r²SCAN+U run on LaO₁₂Ti₄Zn₃ [Im3̄, #204] finished: reflectance (450 nm) = 20 %, reflectance (550 nm) = 17 %, reflectance (633 nm) = 15 %, reflectance (650 nm) = 15 %
r²SCAN run on CGe₃Nd₅ [P6₃/mcm, #193] finished: resistivity times mean free path along worst axis = 89.5 ×10⁻¹⁶ Ω m²
r²SCAN run on AlMn₃Zr₂ [P6₃/mmc, #194] finished: resistivity times mean free path along worst axis = 29.2 ×10⁻¹⁶ Ω m²
r²SCAN run on Ag₂RuY₂ [I4/mmm, #139] finished: width of hyperbolic range = 0.00 eV, mean interband ε2 from 800 to 2500 nm = 42
r²SCAN run on AlMg₂Pt₃ [Cmmm, #65] finished: states at the Fermi level = 0.19 per eV per atom
r²SCAN run on PtRh₆V [P4/mmm, #123] finished: permittivity at 633 nm (ε1) = -33, permittivity at 633 nm (ε2) = 45
r²SCAN run on Ir₂PdSc₃Sn₃ [P6̄2m, #189] finished: wavelength (dip in reflectance) = 490 nm, reflectance (dip in reflectance) = 46 %
r²SCAN run on CSnTi₃ [Cmcm, #63] finished: field gradient Vzz (Sn) = 20.4 ×10²¹ V/m², field gradient's asymmetry (Sn) = 0.44, field gradient Vzz (C) = 0.35 ×10²¹ V/m², field gradient's asymmetry (C) = 0.12
r²SCAN run on CdF₈Hg₂Sr [I4̄m2, #119] finished: mean Bader basin volume (Sr) = 15.8 Å³, mean Bader basin volume (Hg) = 17.4 Å³, mean Bader basin volume (Cd) = 14.1 Å³, mean Bader basin volume (F) = 13.4 Å³
r²SCAN run on PtSi₃Sr₂ [Fmmm, #69] finished: interband ε2 (0.5 eV) = 37, interband ε2 (0.75 eV) = 35, interband ε2 (1 eV) = 15, interband ε2 (1.25 eV) = 8.9, interband ε2 (1.5 eV) = 9.7, interband ε2 (2 eV) = 9.4
r²SCAN+U run on MnO₄SnZn [P4₁22, #91] finished: elastic constant (C11) = 252 GPa, elastic constant (C12) = 98.4 GPa, elastic constant (C13) = 121 GPa, elastic constant (C33) = 206 GPa, elastic constant (C44) = 74.0 GPa, elastic constant (C66) = 48.4 GPa
r²SCAN run on AgAu₂Ca₅ [I4/mcm, #140] finished: permittivity at 633 nm (ε1) = -12, permittivity at 633 nm (ε2) = 8.9
r²SCAN run on Zr2O [P42/mnm] finished: electrons per atom (filled shells, Zr 4d) = 2.9, band centre from the Fermi level (filled shells, Zr 4d) = -2.18 eV, electrons per atom (filled shells, O 2p) = 4.8, band centre from the Fermi level (filled shells, O 2p) = -7.28 eV
r²SCAN run on CuPd₄Se₈ [F4̄3m, #216] finished: field gradient Vzz (Cu) = 0.00 ×10²¹ V/m²
r²SCAN+rVV10 run on PSc₅Te₅ [C2/m, #12] finished: colour CIELAB (L*) = 66, colour CIELAB (a*) = -4, colour CIELAB (b*) = -2, colour CIELAB (C*) = 4
r²SCAN run on AgF₃K [Pnma, #62] finished: electrons per atom (filled shells, K 3p) = 6.0, band centre from the valence band top (filled shells, K 3p) = -11.77 eV, electrons per atom (filled shells, Ag 4d) = 9.3, band centre from the valence band top (filled shells, Ag 4d) = -2.97 eV, electrons per atom (filled shells, F 2p) = 5.7, band centre from the valence band top (filled shells, F 2p) = -3.61 eV